DFT results

Mo5B2Si (No. 140) / vdW-DF2 / N(E) within ~0.4 eV of E_F 0.646 states/eV per atom
NbTa7C2N2 (No. 6) / LDA / N(E) within ~0.4 eV of E_F 0.373 states/eV per atom
Mo2W2GeSi7 (No. 99), (001) in-plane biaxial strain of +2.4%, no out-of-plane cell relaxation / PBEsol / N(E) within ~0.4 eV of E_F 0.131 states/eV per atom
Pb5SnC4Ge2 (No. 156), pressurized to 2 GPa / LAK / N(E) within ~0.4 eV of E_F 0.212 states/eV per atom
Ta3Nb2VN6 (P-6), +1% uniaxial strain along [0001] / PBE / N(E) within ~0.4 eV of E_F 0.175 states/eV per atom / E(ε) − E(0) 1.912 meV/atom / uniaxial stress (+ tensile, − compressive) 5.508 GPa
Al3Zr3C5 (No. 194), pressurized to 3 GPa / r2SCAN / N(E) within ~0.4 eV of E_F 0.085 states/eV per atom
ZrSnGe2Se8 (No. 25) / r2SCAN / N(E) within ~0.4 eV of E_F 0.389 states/eV per atom
indium (No. 166) / PBE+SOC (remark: doubtful) / N(E) within ~0.4 eV of E_F 0.459 states/eV per atom